Computed values

Compound, Symmetry, Functional, Remark, Offset of the lowest direct bandgap above the fundamental bandgap in one-shot GW before excitonic corrections [eV]
zinc aluminate spinel, -, G0W0 from r²SCAN, -, 0.02
Zn(SH)Br, P63mc, G0W0 from r²SCAN, -, 0.15
HgCd3Se4, P-43m, G0W0 from r²SCAN, -, 0.00
BaCdO2, Pnma, G0W0 from r²SCAN, -, 0.10
Y4Al4O11, P1, G0W0 from r²SCAN, -, 0.21
Sr2RhTaO6, I4/m, G0W0 from r²SCAN, -, 0.01
sinoite (disilicon dinitride oxide), -, G0W0 from r²SCAN, -, 0.00
MgPtO3, R3c, G0W0 from r²SCAN, -, 0.02
orthorhombic silver aluminate, -, G0W0 from r²SCAN, -, 0.28
Li2Ti3O7, P21/m, G0W0 from r²SCAN, -, 0.06
beta-HfMo2O8, C2/c, G0W0 from r²SCAN, -, 0.08
Li4P2O7, P-1, G0W0 from r²SCAN, -, 0.03
Ba3SrTa2O9, P-3m1, G0W0 from r²SCAN, -, 0.07
monoclinic strontium aluminate, -, G0W0 from r²SCAN, -, 0.10
TeSO4, Cc, G0W0 from r²SCAN, -, 0.34
NaNd(CO3)2, Pmc21, G0W0 from r²SCAN, 4f levels left out, 0.15
KBaBiWO6, F-43m, G0W0 from r²SCAN, -, 0.00
RbHfF5, Cmce, G0W0 from r²SCAN, -, 0.00
HfNF, P21/c, G0W0 from r²SCAN, -, 0.48
BaZnO2, P3121, G0W0 from r²SCAN, -, 0.02
cesium hexafluorohafnate, P-3m1, G0W0 from r²SCAN, -, 0.00
CdIn4P4Se, R3m, G0W0 from r²SCAN, -, 0.00
HfSnO4, P2/c, G0W0 from r²SCAN, -, 0.06
titanium(IV) nitrate, P21/c, G0W0 from r²SCAN, -, 0.02